DFT results

With r2SCAN, we obtain for NiAl (CsCl prototype) with Al replaced by Ru at the Σ5 [001](210) STGB (1.36 at/nm² of solute) (remark: not checked against measurements) a ΔE_seg, most stable site, referenced to the like site in bulk NiAl (negative for binding) of -1.26 eV.